TASK gives interstitial O near the interface of orthorhombic HfO2(100) on amorphous SiO2 (1.3 Å into the amorphous SiO2 from interface 1, bonded to 1 O + 1 Si at charge 0, bonded to 1 Hf + 1 Si at charge -2) (remark: one site in one model; the same calculation in HSE06 missed its lab check) a transition level above valence band of orthorhombic HfO2 (0/-2) of 1.17 eV.